{"compound": "HfSTe", "system": "2D sheet", "method": "HISS", "remark": "doubtful", "E_vac − E_CBM [eV]": 4.95}
{"compound": "Pb3O4(100)", "space_group": "Pbam", "system": "film 6.8 angstroms in thickness", "method": "r2SCAN", "E_vac − E_CBM [eV]": 4.37}
{"compound": "Cs2AuBr7(100)", "space_group": "I4/mmm", "system": "film 15.9 angstroms in thickness", "method": "BLYP", "E_vac − E_CBM [eV]": 4.69}
{"compound": "CdHgSSe(11-20)", "space_group": "P3m1", "system": "film 6.4 angstroms in thickness", "method": "r2SCAN", "E_vac − E_CBM [eV]": 4.17}
{"compound": "Mg2SeTe(11-20)", "space_group": "R3m", "system": "film 10.9 angstroms in thickness", "method": "HSE06", "E_vac − E_CBM [eV]": 3.14}
{"compound": "La2O3(0001)", "space_group": "R-3c", "system": "film 5.1 angstroms in thickness", "method": "MGGAC", "E_vac − E_CBM [eV]": 0.49, "measured": "La2O3 (P-3m1): electron affinity = 1.9 eV"}
{"compound": "Hf2Pt2S3Se5", "space_group": "Cm", "system": "2D sheet, 2 monolayers", "method": "optB88-vdW", "remark": "doubtful", "E_vac − E_CBM [eV]": 5.05}
{"compound": "GaAl4PAs4(100)", "space_group": "Imm2", "system": "film 8.0 angstroms in thickness", "method": "LDA", "E_vac − E_CBM [eV]": 4.22}
{"compound": "KNaHg2Br6(11-20)", "space_group": "R-3", "system": "film 14.2 angstroms in thickness", "method": "HSE06", "E_vac − E_CBM [eV]": 3.80}
{"compound": "CsAlSe2", "space_group": "C2/c", "system": "(001) surface, 22.2 Å film", "method": "HSEsol", "E_vac − E_CBM [eV]": 2.33}
{"compound": "SrCaTi2O6(100)", "space_group": "I-42m", "system": "film 10.8 angstroms in thickness", "method": "LDA+U", "E_vac − E_CBM [eV]": 3.62}
{"compound": "PbS(11-20)", "space_group": "P63/mmc", "system": "film 8.1 angstroms in thickness", "method": "HLE17", "E_vac − E_CBM [eV]": 4.01, "measured": "PbS (Fm-3m): electron affinity = 4.6 eV (300 K)"}
{"compound": "SnGe3Se3Te(010)", "space_group": "Cm", "system": "film 6.1 angstroms in thickness", "method": "HSE06", "E_vac − E_CBM [eV]": 4.07}
{"compound": "Cs6AlSb3(010)", "space_group": "P21/m", "system": "film 6.4 angstroms in thickness", "method": "PBEsol", "E_vac − E_CBM [eV]": 1.50}
{"compound": "BeCd4Te5(100)", "space_group": "Imm2", "system": "film 8.9 angstroms in thickness", "method": "mBEEF", "E_vac − E_CBM [eV]": 3.73}
{"compound": "Pb2CdTe3(10-10)", "space_group": "P-3m1", "system": "film 11.6 angstroms in thickness", "method": "HSE06", "E_vac − E_CBM [eV]": 4.01}
{"compound": "CaZnP(110)", "space_group": "C2/m", "system": "film 7.4 angstroms in thickness", "method": "AM05", "E_vac − E_CBM [eV]": 3.09}
{"compound": "ZrSnS4", "space_group": "Cm", "system": "2D sheet, 4 monolayers", "method": "rVV10", "E_vac − E_CBM [eV]": 6.47}
{"compound": "SrCaAg2As2(11-20)", "space_group": "P-3m1", "system": "film 4.5 angstroms in thickness", "method": "r²SCAN+rVV10", "E_vac − E_CBM [eV]": 3.22}
{"compound": "SiTe", "space_group": "C2", "system": "2D sheet, 2 monolayers", "method": "HSE06+D3", "E_vac − E_CBM [eV]": 3.48}
{"compound": "Sc2S3(10-10)", "space_group": "R-3c", "system": "film 7.4 angstroms in thickness", "method": "r²SCAN+rVV10", "E_vac − E_CBM [eV]": 4.57}
{"compound": "Pb3Sn2S2Te3", "space_group": "Cm", "system": "(010) surface, 4.4 Å film", "method": "LDA", "E_vac − E_CBM [eV]": 3.81}
{"compound": "In5Ga3Te2Se6", "space_group": "Cm", "system": "2D sheet, layer count 1", "method": "HSE12s+SOC", "remark": "doubtful", "E_vac − E_CBM [eV]": 3.91}
{"compound": "TlO3Cl(11-20)", "space_group": "R3m", "system": "film 11.9 angstroms in thickness", "method": "LDA", "E_vac − E_CBM [eV]": 3.00}
{"compound": "LiInSi2O6", "space_group": "C2/c", "system": "(001) surface, 7.6 Å film", "method": "PBEsol", "E_vac − E_CBM [eV]": 4.52}
{"compound": "PbCdOCl2", "space_group": "P21/c", "system": "(001) surface, 8.9 Å film", "method": "HSE06", "E_vac − E_CBM [eV]": 3.74}
{"compound": "Sc2InN3(010)", "space_group": "Pmmn", "system": "film 9.1 angstroms in thickness", "method": "HSE12", "E_vac − E_CBM [eV]": 1.98}
{"compound": "CdI2", "system": "sheet", "method": "r²SCAN+D4", "E_vac − E_CBM [eV]": 3.75}
{"compound": "SrHI", "space_group": "P4/nmm", "system": "2D sheet, 2 monolayers", "method": "HSE06+D3", "E_vac − E_CBM [eV]": 2.26}
{"compound": "Al2PAs(110)", "space_group": "I-42d", "system": "film 7.9 angstroms in thickness", "method": "HISS", "E_vac − E_CBM [eV]": 4.11}
{"compound": "Ra2PbTeO6(110)", "space_group": "Fm-3m", "system": "film 6.2 angstroms in thickness", "method": "r²SCAN+rVV10", "E_vac − E_CBM [eV]": 2.47}
{"compound": "BaCaO2(010)", "space_group": "Pnma", "system": "film 5.5 angstroms in thickness", "method": "r2SCAN", "E_vac − E_CBM [eV]": 0.84}